When cubic NdZn (111) deposited on hexagonal Pt2Si3 (0001) is calculated with r²SCAN+rVV10, the ideal work of separation (W_sep) is 2.97 J m⁻², the shortest film–substrate distance is 2.40 angstrom and the work function difference (NdZn minus Pt2Si3) is -0.69 eV.
We ran r²SCAN+rVV10 on Al (001) bonded to fluorite-structured NiSi2 (111) (remark: this method failed its lab check) and found that its separation work is 1.81 J m⁻², its W_adh (upper limit 2 × metal surface energy) is 1.81 J m⁻² and its Young–Dupré contact angle is 59 deg.